DFT results

scandium trialuminide (Pm-3m), Cd dissolved, chemical potentials bounded by the elemental phases or spontaneous vacancy formation, competing compounds not considered / RPBE on r2SCAN geometries (remark: the same calculation in r2SCAN missed its lab check) / activation energy for Al-vacancy-mediated diffusion at equilibrium under Al-rich conditions, referenced to the most stable site 2.25 eV / equilibrium activation energy Q for diffusion via Al vacancies in the Sc-rich limit, measured from its lowest-energy site 1.67 eV
copper dialuminide (I4/mcm), Sb dissolved, chemical potentials bounded by the elemental phases or spontaneous vacancy formation, competing compounds not considered / RPBE on r2SCAN geometries (remark: the same calculation in r2SCAN missed its lab check; this route is in doubt) / equilibrium activation energy Q for diffusion via Al vacancies in the Cu-rich limit, measured from its lowest-energy site 1.50 eV / activation energy for Al-vacancy-mediated diffusion at equilibrium under Al-rich conditions, referenced to the most stable site 1.72 eV
NbAl3 (I4/mmm), dissolved Re, rich limits set by the pure elements or spontaneous vacancies, ignoring other compounds / r2SCAN meta-GGA (remark: this method missed its lab check; this route is in doubt) / equilibrium activation energy Q for diffusion via Al vacancies in the Nb-rich limit, measured from its lowest-energy site 2.88 eV / activation energy for Al-vacancy-mediated diffusion at equilibrium under Al-rich conditions, referenced to the most stable site 6.09 eV
Ni2Al3 (P-3m1), dissolved Ta, rich limits set by the pure elements or spontaneous vacancies, ignoring other compounds / PBEsol on r2SCAN geometries (remark: the same calculation in r2SCAN missed its lab check) / equilibrium activation energy Q for diffusion via Al vacancies in the Ni-rich limit, measured from its lowest-energy site 2.66 eV / activation energy for Al-vacancy-mediated diffusion at equilibrium under Al-rich conditions, referenced to the most stable site 3.69 eV